Simulation summary

DFT-PBEsol gives a Ru_{Fe} center (site 1 of 2) in Fe₄Ir₇Ni intermetallic (P3̄m1, No. 164) (Ru doping level: 25%) a density of states within about 0.4 eV of the Fermi energy of 1.120 states/eV per atom, a spin polarization near the Fermi level of 4.75 %, a total spin magnetic moment of the cell of 6.538 μB and a largest local magnetic moment (spin contribution) of 2.321 μB.